Calculated properties

Within PBE, OSiZr (P4/nmm) is found to have a bulk modulus of 172 GPa.
Within a study of an altermagnet's splitting in HSE06 (with r2SCAN's k-mesh correction), NiO2Rb (I-42d) (remark: from a coarse k-mesh) is found to have a mean altermagnetic splitting in HSE06 of 0.024 eV.
Ag3I4Li (P-43m) was studied in r2SCAN with spin-orbit coupling, where its split-off energy of the valence edge in r2SCAN equals 0.618 eV, its spin splitting at the valence edge in r2SCAN equals 3 meV, its spin splitting at the conduction edge in r2SCAN equals 0.000 meV, its Rashba coefficient of the conduction edge in r2SCAN equals 0.00 eV Å and its valley splitting of the valence edge in r2SCAN equals 0.000 meV.
Within PBE, AlCuF6 (R32) is found to have a largest atomic moment of 0.99 μB, a magnetisation of 0.00 T and a lead of parallel spins over the best other order of -117 meV per magnetic atom.